According to r2SCAN meta-GGA, RbAuC$_2$ (P4/mmm) has a shear modulus G of 17.1 GPa, an E of 44.3 GPa, a Poisson's ratio of 0.30, a mass density of 4.86 g/cm³, an inverse volume compressibility of 19.8 GPa and a universal anisotropy index (5G_V/G$_R$ + K$_V$/K$_R$ − 6) of 68.

According to r2SCAN meta-GGA, Y$_3$Ag$_2$Ga$_4$ (C2/m) has an electronic DOS at the Fermi energy of 0.41 per eV per atom.

According to r2SCAN meta-GGA, Ba$_2$EuPaO$_6$ (P2$_1$/c) has a 6d orbital population per Pa atom (occupied states) of 1.8, a mean energy of the filled protactinium 6d states measured from the valence band edge of -3.15 eV, a 5f orbital population per Pa atom (occupied states) of 1.5, a mean energy of the filled protactinium 5f states measured from the valence band edge of -2.00 eV, a 2p orbital population per O atom (occupied states) of 4.9 and a mean energy of the filled oxygen 2p states measured from the valence band edge of -2.15 eV.

According to r2SCAN+rVV10, Ag$_2$HgSnSe$_3$S (Cm) has a modulus of the sulfur nuclear quadrupole coupling e²Qq/h of 18.0 MHz and a maximum sulfur nuclear quadrupole resonance (NQR) frequency of 9.35 MHz.